Calculated properties

1. interstitial H near the interface of amorphous HfO2 on amorphous InGaZn4O7, 1.8 Å into the amorphous HfO2 from interface 1, bonded to 1 O at charge +1, bonded to 1 Ga + 1 Zn at charge -1, Fermi level at the VBM of amorphous InGaZn4O7, against H2 molecules: HISS (remark: one site in one model; not checked against measurements) formation energy, charge state +1 -3.55 eV